Formula, System, Method, Remark, Result
gas-phase reaction InH3(OMe2) → InH3 + Me2O, -, ωB97M(2)//PBE0-D3(BJ), this method missed its lab check, bond-breaking enthalpy at 298 K 59.1 kJ mol⁻¹
gas-phase reaction Hf(OMe)3(OtBu) → Hf(OMe)3 + OtBu, -, CCSD(T)//PBE0-D3(BJ), not checked against measurements, bond-breaking enthalpy at 298 K 509.2 kJ mol⁻¹
gas-phase reaction RhF → Rh + F, -, ωB97M(2)//PBE0-D3(BJ), not checked against measurements; spin-orbit coupling is treated only roughly; a ground state's spin is unsure; the program warned about an electronic state, bond-breaking enthalpy at 298 K 416.5 kJ mol⁻¹
gas-phase reaction ZnCl(NEt2) → ZnCl + NEt2, -, r2SCAN-D4//PBE0-D3(BJ), not checked against measurements, bond-breaking enthalpy at 298 K 270.3 kJ mol⁻¹
gas-phase reaction Mn(dmp)2 → Mn(dmp) + dmp, dmp: 3-dimethylaminopropyl, r2SCAN-D4//PBE0-D3(BJ), not checked against measurements, bond-breaking enthalpy at 298 K 287.2 kJ mol⁻¹
the gas-phase reaction Si(NHtBu)(NMe2)3 → Si(NMe2)3 + NHtBu, -, CCSD(T)//PBE0-D3(BJ), not checked against measurements, bond-breaking enthalpy at 298 K 439.3 kJ mol⁻¹
the gas-phase reaction Hf(NHEt)(NMe2)3 → Hf(NMe2)3 + NHEt, -, PBE0-D3(BJ), not checked against measurements, "bond-breaking enthalpy at 298 K 397.9 kJ mol⁻¹; entropy of reaction, ΔS_rxn (T = 298 K, P = 1 bar) 174 J/(mol K)"
gas-phase reaction Zr(iBu)(NMe2)3 → Zr(NMe2)3 + iBu, -, ωB97M(2)//PBE0-D3(BJ), not checked against measurements, bond-breaking enthalpy at 298 K 297.0 kJ mol⁻¹
gas-phase reaction Hf(MeCp)(OtBu)3 → Hf(MeCp)(OtBu)2 + OtBu, -, ωB97M(2)//PBE0-D3(BJ), not checked against measurements, bond-breaking enthalpy at 298 K 484.8 kJ mol⁻¹
gas-phase reaction S(OtBu)2 → S(OtBu) + OtBu, -, CCSD(T)//PBE0-D3(BJ), not checked against measurements, bond-breaking enthalpy at 298 K 274.0 kJ mol⁻¹
gas-phase reaction HfF(OMe)3 → Hf(OMe)3 + F, -, ωB97M(2)//PBE0-D3(BJ), not checked against measurements, bond-breaking enthalpy at 298 K 657.7 kJ mol⁻¹
gas-phase reaction WCl5Br → WCl5 + Br, -, ωB97M-V//PBE0-D3(BJ), "unsure, as CCSD(T) disagrees; spin-orbit coupling is treated only roughly", bond-breaking enthalpy at 298 K 105.1 kJ mol⁻¹; reaction Gibbs free energy at 298 K and 1 bar 63 kJ mol⁻¹; reaction Gibbs free energy at 500 K and 1 bar 34 kJ mol⁻¹; reaction Gibbs free energy at 700 K and 1 bar 6 kJ mol⁻¹
gas-phase reaction W(C6H6)(CO)3 → W(CO)3 + C6H6, -, ωB97M(2)//PBE0-D3(BJ), not checked against measurements, bond-breaking enthalpy at 298 K 359.4 kJ mol⁻¹
gas-phase reaction MoCl4 → MoCl3 + Cl, -, CCSD(T)//PBE0-D3(BJ), -, bond-breaking enthalpy at 298 K 319.0 kJ mol⁻¹
gas-phase reaction Ge(NH2)2(NMe2)2 → Ge(NH2)2(NMe2) + NMe2, -, CCSD(T)//PBE0-D3(BJ), not checked against measurements, bond-breaking enthalpy at 298 K 320.1 kJ mol⁻¹
the gas-phase reaction TaCl4(OSiH3) → TaCl3(OSiH3) + Cl, -, CCSD(T)//PBE0-D3(BJ), -, bond-breaking enthalpy at 298 K 371.5 kJ mol⁻¹
gas-phase reaction Ca(NH2)2 → Ca(NH2) + NH2, -, ωB97M(2)//PBE0-D3(BJ), not checked against measurements, bond-breaking enthalpy at 298 K 311.9 kJ mol⁻¹
the gas-phase reaction WCl2(NMe2)4 → WCl2(NMe2)3 + NMe2, -, ωB97M(2)//PBE0-D3(BJ), not checked against measurements, bond-breaking enthalpy at 298 K 210.8 kJ mol⁻¹
gas-phase reaction MgCp2(NH3) → MgCp2 + NH3, -, r2SCAN-D4//PBE0-D3(BJ), not checked against measurements, bond-breaking enthalpy at 298 K 35.3 kJ mol⁻¹
gas-phase reaction SeCl(SH) → SeCl + SH, -, CCSD(T)//PBE0-D3(BJ), not checked against measurements, bond-breaking enthalpy at 298 K 230.3 kJ mol⁻¹
gas-phase reaction TaF4(NCO) → TaF4 + NCO, -, ωB97M-V//PBE0-D3(BJ), not checked against measurements, bond-breaking enthalpy at 298 K 431.6 kJ mol⁻¹; reaction Gibbs free energy at 298 K and 1 bar 382 kJ mol⁻¹; reaction Gibbs free energy at 500 K and 1 bar 346 kJ mol⁻¹; reaction Gibbs free energy at 700 K and 1 bar 311 kJ mol⁻¹
gas-phase reaction MoCl4(PMe3)2 → MoCl4(PMe3) + PMe3, -, r2SCAN-D4//PBE0-D3(BJ), this method missed its lab check, bond-breaking enthalpy at 298 K 124.9 kJ mol⁻¹
the gas-phase reaction BiI3 → BiI2 + I, -, r2SCAN-D4//PBE0-D3(BJ), not checked against measurements, bond-breaking enthalpy at 298 K 183.4 kJ mol⁻¹
gas-phase reaction SiF4(CO) → SiF4 + CO, -, PBE0-D3(BJ), not checked against measurements; a ligand is only loosely held, "bond-breaking enthalpy at 298 K 3.7 kJ mol⁻¹; entropy of reaction, ΔS_rxn (T = 298 K, P = 1 bar) 97 J/(mol K)"